Simulation summary

Crystal & Symmetry & System & Functional & Remark & Result \\
\hline
reaction Ru(CH3C(O)CHC(CH2)O)(acac)2* → Ru(acac)2* + CH3C(O)CHC(CH2)O* on Ru(10-11) & - & acac: acetylacetonate & rev-vdW-DF2 & - & dTS(Ru-O), breaking bond 2.45 Å; absolute value of the transition-state imaginary frequency, frozen slab 47 1/cm; q_ads(TS), net Bader charge -1.82 e; zero-point energy correction to the forward activation energy -0.05 eV \\
mixed adlayer of H2S, SH and H on sphalerite-structure ZnS(110), formed by adsorbing one molecule per top-layer Zn and dissociating a third of the molecules & - & band of the rock of SH2 bonded to Zn (mixed with the wag of SH2 bonded to Zn; the higher in wavenumber of 2 such; one mode per cell) at the reacting site after the step S-H* + HfCl4 → S-HfCl3* + HCl, 1.2 nm² per periodic cell & r²SCAN+rVV10 & the product may have lower forms & fraction of the band's vibrational character from the assigned motion 53 % \\
a single W adatom on Cu(100) with Ni in a quarter of its top layer & - & - & transition-state theory on RPBE with r²SCAN+rVV10's prefactor & not checked against measurements; probably depends on the cell's size; functionals disagree on its spin; the added element's arrangement is assumed; the prefactor is assumed, and may be tenfold off & kex per path, adatom ↔ surface atom (T = 25 °C) 1.6e+06 s⁻¹; kex per path, adatom ↔ surface atom (T = 100 °C) 3.1e+07 s⁻¹; kex per path, adatom ↔ surface atom (T = 250 °C) 9.1e+08 s⁻¹; kex per path, adatom ↔ surface atom (T = 400 °C) 5.9e+09 s⁻¹ \\
monoclinic HfO2 & - & F_O-La_Hf associate, charge +1, spin 1/2, on the O site with 3 Hf at a mean 2.08 Å, about C1 symmetry, nucleus: Hf with 7 O at 2.02 to 2.28 Å, 3.92 Å from the atom with the most spin & r²SCAN on HSE06 geometries & - & Voronoi atomic spin population ρ 0.004 electrons \\
amorphous indium zinc oxide with an atomic In:Zn ratio of 2:1 & - & O atom (neighbours Zn at 1.97 Å (which has 3 O), In at 2.15 Å (6 O), In at 2.15 Å (6 O), In at 2.31 Å (6 O); 2.7 Å from the defect) at interstitial H (charge -1; as H on metal; nearest metals Zn at 1.7 Å, In at 2.1 Å, In at 2.2 Å, In at 3.0 Å and In at 3.0 Å) & r²SCAN & not checked against measurements; a learned potential made the glass; usually not the lowest form at this charge; without the cell's charged background, about 0.2 eV higher per unit of positive charge; with the core hole its sign may differ & initial-state oxygen 1s core-electron binding energy minus its mean value in the film without defects -0.09 eV; initial-state O 1s core-level binding energy shift relative to the same atom in the defect-free structure -0.35 eV \\
CH3O adsorbed on the (211) face of rhodium with an existing adlayer of 1.7 acac/nm² & - & 1.78 nm² cell, acac: acetylacetonate & RPBE//rev-vdW-DF2 & the same calculation in rev-vdW-DF2 missed its lab check on clean surfaces; the clean surface's cell may differ in width & adsorption energy penalty vs. the clean surface (positive = weaker binding) 0.10 eV \\
the reaction CH2NH* → CH2* + NH* on Al/Cu-terminated η2-CuAl(001) (axes b < c < a) & - & - & optB88-vdW//rev-vdW-DF2 & not checked against measurements & surface reaction energy ΔE, each adsorbate in its own cell -0.02 eV \\
clean (001)-oriented C54 TiSi2 surface & - & C atom (bonded to 3 H and C, and to Ti of the surface) of intact adsorbed Ta(NtBu)(NEt2)3, at a coverage of 0.64/nm² & r²SCAN+rVV10 & the thin slab distorts; the surface is metastable, as it has a lower form; partly dissociated, with a bond stretched by over 18%; at best metastable, as a reacted form is lower; a bond of the surface opens & shortest C–H bond 1.09 Å; maximum bond distance r_max(C–H) 1.11 Å; C–C bond length 1.54 Å; length of the C-Ti bond to the substrate 2.69 Å; height h above the top non-H atom of the adsorbate-free slab 2.7 Å \\
polar orthorhombic (Pca21) ZrO2 & - & (011) film at +2% biaxial strain & r²SCAN+rVV10 & - & average anion off-centring along the polar direction, relative to the fluorite sites 0.266 Å \\
Al vacancy close to the Al0.25Ga0.75N(0001)/Al2O3 interface & - & 4.1 Å inside Al0.25Ga0.75N from its N-polar (000-1) interface with Al2O3 (interface 2), bonded to 4 N & HISS & one site in one model; a metastable level in HSE06; the defect moves or rebonds away from this site; a broken-symmetry spin state; the same calculation in HSE06 missed its lab check & trap energy ET − EV for the +2/+1 transition, with respect to the Al0.25Ga0.75N valence band 0.78 eV \\
magnesium- and zirconium-codoped wurtzite AlN, with 16.7% and 16.7% of cation sites occupied, respectively & - & (0001) film with εxx = εyy = +3% in the film plane, one Al32Mg8Zr8N48 SQS supercell, all dipoles reversed together via the layered hexagonal structure & r²SCAN & the same calculation in r2SCAN+rVV10 missed its lab check; real films switch at far lower fields & intrinsic coercive field from the maximum slope of the switching path, forward 12.5 MV/cm; backward intrinsic coercive field (maximum-slope estimate from the switching path) 11.7 MV/cm \\
polar orthorhombic (Pca21) Hf0.5Zr0.5O2 with Y on 6.25% of the cation sites and W on 3.12% of the cation sites & - & stress-free, one quasi-random Zr15Hf14Y2WO64 cell, single domain, axis 1 the long one and 3 along the polarization as counted from fluorite & LDA & not checked against measurements & elastic stiffness C11 397 GPa; elastic stiffness C22 393 GPa; elastic stiffness C33 375 GPa; elastic stiffness C23 134 GPa; elastic stiffness C13 128 GPa; elastic stiffness C12 162 GPa \\
amorphous indium zinc oxide with an atomic In:Zn ratio of 1:2 & - & O atom (neighbours Zn at 2.04 Å (which has 4 O), In at 2.06 Å (4 O), In at 2.13 Å (4 O); 1.87 Å from the defect) at an O vacancy (charge +2; the missing O was bonded to 4 In; nearest metals In at 2.1 Å, In at 2.2 Å, In at 2.4 Å, In at 2.8 Å and Zn at 3.0 Å), 1 eV broadening, energies calibrated against the measured ZnO peak & LAK with a full core hole on r²SCAN geometries & such values missed their lab check; a learned potential made the glass; includes a lasting rearrangement of the glass & O K-edge absorption threshold (taken at a cross-section of 0.25 Mb) 531.09 eV; absorption-weighted mean photon energy ⟨E⟩ at the O K edge from 528 to 548 eV 538.34 eV; position of the 1st of 3 absorption peaks at the O K edge 532.3 eV; O K-edge NEXAFS peak energy (2nd peak out of 3) 537.0 eV; photon energy at the 3rd of 3 O K-edge absorption maxima 545.5 eV \\
initial complex formed between In(CH3)2F and HF in the gas phase before protolytic cleavage to In(CH3)F2 and CH4 & - & singlet spin state & ωB97X-D3(BJ) & - & In–C separation for the bond that undergoes scission in the reaction 2.11 Å; In-C Mayer bond order (bond broken by the reaction) 1.08; H–F separation for the bond that undergoes scission in the reaction 1.04 Å; H-F Mayer bond order (bond broken by the reaction) 0.68; r_In–F (bond formed during the reaction) 2.36 Å; In-F MBO (bond formed on reaction) 0.27 \\
ZrC & Fm-3m & vacancy-assisted Cr migration, Zr-site substitutional–vacancy pair, vacancy also on the Zr site & optB86b-vdW on r²SCAN geometries & not checked against measurements; a lower path may be missing; activation energies built on it missed their lab check & activation energy for migration in three dimensions 5.25 eV; E_saddle,max (solute hops) − E_min (solute–vacancy pair) 4.95 eV \\
Ta2N & P-31m & bound C–vacancy pair, with the vacancy on the Ta site,, C coordinated to 5 Ta, host N in off-lattice positions & r²SCAN & - & closest C-Ta contact 2.11 Å; off-center displacement of C from the vacancy at the nearest ideal N site 0.03 Å; separation between the carbon atom and the closest vacant tantalum lattice site 2.1 Å \\